{"formula": "BaLaTi2O6", "sg": "P4/mmm", "xc": "r²SCAN", "cell volume per atom [A^3/atom]": 12.5}
{"formula": "Sn2(BF4)F3", "sg": "C2/m", "xc": "r2SCAN+rVV10", "enthalpy of formation [eV/atom]": -2.73}